DFT results

1. amorphous In-Ga-Zn-O (In:Ga:Zn = 1:3:6), O atom (bonded to 1 In and 2 Ga; 3.26 Å from the defect) at an O vacancy with one H 2.9 Å away (charge -1; as H on metal; the missing O was bonded to 1 Ga and 3 Zn; the metals nearest to the vacant site are Zn at 1.7 Å, Ga at 1.7 Å, Zn at 1.7 Å, Zn at 2.6 Å and Zn at 2.9 Å): HSE06 on r²SCAN geometries (remark: such values missed their lab check; a learned potential made the glass; metals trap two of the electrons, and in HSE06 such forms are almost never as stable as charge +1) quadrupole coupling C_Q of ¹⁷O 5.18 MHz
2. amorphous In-Ga-Zn-O (In:Ga:Zn = 1:3:2), O atom (bonded to 1 In and 2 Ga; 3.39 Å from the defect) at interstitial H (charge -1; as a hydroxyl; nearest metals Ga at 2.3 Å, Zn at 2.5 Å, Zn at 3.0 Å, In at 3.2 Å and Zn at 3.4 Å): HSE06 on r²SCAN geometries (remark: such values missed their lab check; a learned potential made the glass; metals trap two of the electrons, and in HSE06 such forms are almost never as stable as charge +1) quadrupole coupling C_Q of ¹⁷O -4.02 MHz
3. amorphous gallium-zinc oxide (1:1 Ga:Zn), O atom (bonded to 1 Ga and 2 Zn; 2.74 Å from the defect) at an O vacancy (charge 0; the missing O was bonded to 1 Ga and 2 Zn; nearest metals Ga at 1.5 Å, Zn at 1.6 Å, Zn at 1.8 Å, Zn at 2.9 Å and Zn at 3.8 Å): HSE06 on r²SCAN geometries (remark: such values missed their lab check; a learned potential made the glass) quadrupole coupling C_Q of ¹⁷O 5.13 MHz
4. amorphous In-Ga-Zn-O (In:Ga:Zn = 2:1:3), O atom (bonded to 4 Zn; 3.54 Å from the defect) at an O vacancy holding two H (charge +2; as one H on metal and a hydroxyl; the missing O was bonded to 3 In and 1 Zn; nearest metals In at 2.1 Å, In at 2.1 Å, Zn at 2.5 Å, In at 2.6 Å and Zn at 3.2 Å): HSE06 on r²SCAN geometries (remark: such values missed their lab check; a learned potential made the glass; the sign means little, as η is near 1) quadrupole coupling C_Q of ¹⁷O -1.68 MHz
5. amorphous indium-zinc oxide (2:1 In:Zn), O atom (bonded to 3 In at 2.08 to 2.16 Å), melt-quench model no. 4, without defects: r²SCAN with semicore states (remark: such values missed their lab check; a learned potential made the glass) quadrupole coupling C_Q of ¹⁷O 5.08 MHz
6. amorphous indium-zinc oxide (1:1 In:Zn), O atom (bonded to 1 In and 2 Zn; 2.02 Å from the defect) at interstitial H (charge -1; as a hydroxyl; nearest metals Zn at 2.4 Å, Zn at 2.5 Å, Zn at 2.6 Å, Zn at 2.8 Å and In at 3.3 Å): HSE06 on r²SCAN geometries (remark: such values missed their lab check; a learned potential made the glass; it may ionize in a larger cell; metals trap two of the electrons, and in HSE06 such forms are almost never as stable as charge +1) quadrupole coupling C_Q of ¹⁷O 4.14 MHz
7. amorphous In-Ga oxide (In:Ga = 3:1), O atom (bonded to 3 In; 3.38 Å from the defect) at an O vacancy holding one H (charge -1; as H on metal; the missing O was bonded to 2 In and 2 Ga; nearest metals Ga at 1.8 Å, In at 2.3 Å, In at 2.6 Å, Ga at 3.4 Å and Ga at 3.5 Å): HSE06 on r²SCAN geometries (remark: such values missed their lab check; a learned potential made the glass; the structure isn't a minimum in HSE06; it may ionize in a larger cell; metals trap two of the electrons, and in HSE06 such forms are almost never as stable as charge +1; includes a lasting rearrangement of the glass) quadrupole coupling C_Q of ¹⁷O 4.81 MHz
8. amorphous Ga2O3, O atom (bonded to 4 Ga at 1.83 to 2.31 Å), defect-free, quenched sample 5: r²SCAN with semicore states (remark: such values missed their lab check; a learned potential made the glass) quadrupole coupling C_Q of ¹⁷O -3.31 MHz
9. amorphous In-Ga-Zn oxide (In:Ga:Zn = 10:1:1), O atom (bonded to 3 In at 2.08 to 2.24 Å), defect-free, quenched sample 5: r²SCAN with semicore states (remark: such values missed their lab check; a learned potential made the glass) quadrupole coupling C_Q of ¹⁷O 6.00 MHz
10. amorphous In-Ga-Zn-O (In:Ga:Zn = 3:1:1), O atom (bonded to 2 In and 1 Ga; 2.71 Å from the defect) at an O vacancy holding one H (charge -1; as H on metal; the missing O was bonded to 3 In and 1 Zn; nearest metals In at 2.0 Å, Zn at 2.2 Å, In at 2.3 Å, In at 2.3 Å and Ga at 3.0 Å): r2SCAN (remark: such values missed their lab check; a learned potential made the glass; it may ionize in a larger cell; metals trap two of the electrons, and in HSE06 such forms are almost never as stable as charge +1; includes a lasting rearrangement of the glass) quadrupole coupling C_Q of ¹⁷O 4.65 MHz, field-gradient asymmetry η 0.18
11. amorphous In-Ga-Zn-O (In:Ga:Zn = 2:1:1), O atom (bonded to 3 In and 1 Zn at 2.07 to 2.20 Å), melt-quench model no. 8, without defects: LAK on r²SCAN geometries (remark: such values missed their lab check; a learned potential made the glass) quadrupole coupling C_Q of ¹⁷O -1.69 MHz
12. amorphous Ga-Zn oxide (Ga:Zn = 1:2), O atom (bonded to 2 Ga and 2 Zn at 1.86 to 2.17 Å), defect-free, quenched sample 3: r²SCAN with semicore states (remark: such values missed their lab check; a learned potential made the glass) quadrupole coupling C_Q of ¹⁷O -3.01 MHz
13. amorphous gallium-zinc oxide (5:1 Ga:Zn), O atom (bonded to 3 Ga; 2.80 Å from the defect) at an O vacancy holding two H (charge +2; as one H on metal and a hydroxyl; the missing O was bonded to 3 Ga; nearest metals Ga at 1.8 Å, Ga at 2.0 Å, Ga at 2.2 Å, Ga at 3.1 Å and Zn at 3.6 Å): LAK on r²SCAN geometries (remark: such values missed their lab check; a learned potential made the glass) quadrupole coupling C_Q of ¹⁷O 5.06 MHz
14. amorphous indium-gallium oxide (1:5 In:Ga), O atom (bonded to 1 In and 2 Ga at 1.84 to 2.14 Å), melt-quench model no. 8, without defects: LAK on r²SCAN geometries (remark: such values missed their lab check; a learned potential made the glass) quadrupole coupling C_Q of ¹⁷O 5.04 MHz
15. amorphous Ga-Zn oxide (Ga:Zn = 2:1), O atom (bonded to 3 Ga; 3.23 Å from the defect) at an O vacancy (charge 0; the missing O was bonded to 2 Ga and 1 Zn; nearest metals Ga at 1.5 Å, Ga at 1.6 Å, Zn at 3.3 Å, Ga at 3.3 Å and Ga at 3.5 Å): HSE06 on r²SCAN geometries (remark: such values missed their lab check; a learned potential made the glass; the sign means little, as η is near 1) quadrupole coupling C_Q of ¹⁷O 5.02 MHz
16. amorphous In-Ga-Zn oxide (In:Ga:Zn = 1:4:1), O atom (bonded to 2 Ga and 1 Zn; 2.92 Å from the defect) at an O vacancy (charge +2; the missing O was bonded to 3 Ga; nearest metals Ga at 2.4 Å, Ga at 2.8 Å, Ga at 2.9 Å, Ga at 3.2 Å and Ga at 3.3 Å): LAK on r²SCAN geometries (remark: such values missed their lab check; a learned potential made the glass; includes a lasting rearrangement of the glass) quadrupole coupling C_Q of ¹⁷O 3.51 MHz
17. amorphous indium-gallium oxide (2:1 In:Ga), O atom (bonded to 2 In and 1 Ga at 1.97 to 2.14 Å), melt-quench model no. 3, without defects: r²SCAN with semicore states (remark: such values missed their lab check; a learned potential made the glass) quadrupole coupling C_Q of ¹⁷O 4.13 MHz
18. amorphous indium-gallium oxide (1:2 In:Ga), O atom (bonded to 2 In and 1 Ga at 2.00 to 2.10 Å), melt-quench model no. 6, without defects: r²SCAN with semicore states (remark: such values missed their lab check; a learned potential made the glass) quadrupole coupling C_Q of ¹⁷O -3.69 MHz
19. amorphous In2O3 (a-In2O3), O atom (bonded to 4 In; 3.04 Å from the defect) (the lower in coupling of 2 such) at an O vacancy holding one H (charge +1; as H on metal; the missing O was bonded to 4 In; nearest metals In at 2.0 Å, In at 2.4 Å, In at 2.5 Å, In at 2.6 Å and In at 3.4 Å): HSE06 on r²SCAN geometries (remark: such values missed their lab check; a learned potential made the glass) quadrupole coupling C_Q of ¹⁷O 1.15 MHz
20. amorphous indium-zinc oxide (5:1 In:Zn), O atom (bonded to 1 In and 3 Zn at 1.97 to 2.29 Å), melt-quench model no. 6, without defects: LAK on r²SCAN geometries (remark: such values missed their lab check; a learned potential made the glass) quadrupole coupling C_Q of ¹⁷O -0.99 MHz
21. amorphous In-Ga-Zn-O (In:Ga:Zn = 1:1:4), O atom (of a hydroxyl; neighbours Zn at 1.99 Å (which has 4 O), Ga at 2.01 Å (4 O), Zn at 2.25 Å (4 O); H at 0.992 Å; 0.99 Å from the defect) at interstitial H (charge +1; as a hydroxyl; nearest metals Zn at 2.4 Å, Ga at 2.4 Å, Zn at 2.6 Å, In at 2.7 Å and Ga at 3.3 Å): LAK on r²SCAN geometries (remark: such values missed their lab check; a learned potential made the glass; includes a lasting rearrangement of the glass; the sign means little, as η is near 1) quadrupole coupling C_Q of ¹⁷O -5.05 MHz, field-gradient asymmetry η 0.94
22. amorphous In-Ga-Zn oxide (In:Ga:Zn = 5:1:6), O atom (bonded to 2 In and 1 Zn; 3.87 Å from the defect) at an O vacancy with one H 3.2 Å away (charge -1; as H on metal; the missing O was bonded to 1 In, 1 Ga and 1 Zn; the metals nearest to the vacant site are In at 1.7 Å, In at 2.0 Å, In at 2.3 Å, Zn at 2.3 Å and Zn at 3.7 Å): LAK on r²SCAN geometries (remark: such values missed their lab check; a learned potential made the glass; the structure isn't a minimum in HSE06; metals trap two of the electrons, and in HSE06 such forms are almost never as stable as charge +1) quadrupole coupling C_Q of ¹⁷O 5.01 MHz
23. amorphous In-Ga-Zn-O (In:Ga:Zn = 3:2:1), O atom (bonded to 3 In at 2.04 to 2.10 Å), melt-quench model no. 5, without defects: LAK on r²SCAN geometries (remark: such values missed their lab check; a learned potential made the glass) quadrupole coupling C_Q of ¹⁷O 4.93 MHz
24. amorphous indium-zinc oxide (1:2 In:Zn), O atom (bonded to 1 In and 3 Zn; 3.47 Å from the defect) at interstitial H (charge +1; as a hydroxyl; nearest metals Zn at 2.3 Å, Zn at 2.5 Å, In at 2.7 Å, In at 2.7 Å and In at 2.7 Å): r2SCAN (remark: such values missed their lab check; a learned potential made the glass; the sign means little, as η is near 1) quadrupole coupling C_Q of ¹⁷O 2.49 MHz, field-gradient asymmetry η 0.92